Simulation summary

formula	space group	case	functional	remark	result
InGaZnO4	P2/m	Sn on Ga's site next to interstitial F, with its cations ordered, in its lowest form at each charge	HSE	not checked against measurements	relaxation volume in charge state 0 14.3 Å^3; rate of change of formation energy with (001) in-plane biaxial tensile strain at charge 0 -186 meV/%; strain derivative of the defect formation energy under uniaxial tension along [100], charge state 0 -57 meV/%
In_6 cluster on α-cristobalite SiO2(101) with 4.9 single silanols per nm²	-	lowest-energy non-flat-lying structure	r2SCAN+rVV10	-	minimum In–In distance within the cluster 2.83 Å; closest contact with a surface H atom 2.93 Å; cluster net charge from Bader analysis 0.23 e; cluster net spin magnetic moment from Hirshfeld analysis 0.0 μ_B; cluster–substrate binding energy excluding the relaxation of the detached cluster (positive = bound) 0.92 eV